* Ti5Co2 in C2/c, at 5 GPa: r2SCAN (remark: doubtful: the cell's symmetry or starting geometry may have kept it from a lower structure) longest Ti bond length in the first coordination shell 3.004 Å, relative volume variation -4.335 %
* TiRuNi₃Al₃ in Amm2, +0.8% uniaxial strain along [100]: r2SCAN longest Ti bond length in the first coordination shell 2.972 Å, average strain perpendicular to the loading direction -0.207 %
* TiAlO₃ in Pnma, +3% biaxial strain in the (001) plane: r2SCAN longest Ti bond length in the first coordination shell 2.269 Å, lattice strain perpendicular to the (001) planes -1.753 %
* HfTi4N5 in Immm, +1% uniaxial strain along [010]: r2SCAN longest Ti bond length in the first coordination shell 2.196 Å, average strain perpendicular to the loading direction -0.183 %
* Ti₅VAg₈ in Cmmm, +2.4% biaxial strain in the (001) plane: PBEsol (remark: not the ground state) longest Ti bond length in the first coordination shell 3.291 Å, lattice strain perpendicular to the (001) planes -1.496 %
* ordered Hf₁.₅Ti₀.₅N in Amm2, -1% biaxial strain in the (001) plane: r2SCAN longest Ti bond length in the first coordination shell 2.132 Å, lattice strain perpendicular to the (001) planes 0.588 %
* Ti₂Cu₃Ag₃ in Pmm2, +1.2% biaxial strain in the (001) plane: r2SCAN longest Ti bond length in the first coordination shell 2.886 Å, lattice strain perpendicular to the (001) planes -1.051 %
* Ti₂N₂S in Cmc2₁, +2% uniaxial strain along [001]: r2SCAN longest Ti bond length in the first coordination shell 1.913 Å, average strain perpendicular to the loading direction -0.455 %
* Hf₂Ti₂SnS₁₀ in C2/m, +1.6% biaxial strain in the (100) plane: r2SCAN+D3(BJ) longest Ti bond length in the first coordination shell 2.508 Å, lattice strain perpendicular to the (100) planes -1.044 %
* TiNbGe₂Si₂ in C2, -0.8% uniaxial strain along [010]: r2SCAN longest Ti bond length in the first coordination shell 3.300 Å, average strain perpendicular to the loading direction 0.087 %
* ZrTi₂PtSi₄ in Pm, +1.6% biaxial strain in the (001) plane: r2SCAN longest Ti bond length in the first coordination shell 2.810 Å, lattice strain perpendicular to the (001) planes -2.188 %
* TaTiCo₆ in Pmm2, +2% biaxial strain in the (001) plane: PBEsol longest Ti bond length in the first coordination shell 2.589 Å, lattice strain perpendicular to the (001) planes -1.928 %